Simulation summary

## NaFeF3 (Pnma), (100) slab, d_slab = 5.7 Å
r²SCAN results
remark: doubtful: the result may have an error that comes from the set-up or the analysis
largest atomic spin magnetic moment: 3.444 μB